DFT results

formula; symmetry; system; functional; volume [Å³ per atom]
cubic LiAgZn2 intermetallic; Fm-3m; -; revTPSS; 14
ZrHfNiSi3; Amm2; -; HSE06; 16
L12 NbRu3; Pm-3m; uniaxially strained by +1% along [001]; SCAN; 14
Mo2Ru4RhAl; R-3m; -; r2SCAN+SOC; 14
trigonal HfV2Rh9 intermetallic; P-3m1; (0001) plane strained biaxially by -0.8%; r²SCAN; 14
rhombohedral indium aluminum arsenide (In2Al3As5); R-3m; -; MACE-MPA-0 (machine-learned potential); 20
orthorhombic Ag2HgSiSe4; Pmn2_1; -; PBEsol; 25
tetragonal Sc2PdZn intermetallic; P4/mmm; -; r²SCAN; 18